Simulation summary

HSE06 run on AgNb3O8 (C2/c) finished: mean distance d_avg of the 6 nearest atoms from the Ag site = 2.482 angstrom
r²SCAN run on Ag2Pb2Se3 (silver lead selenide) (C2/m) finished: mean distance d_avg of the 6 nearest atoms from the Ag site = 2.761 angstrom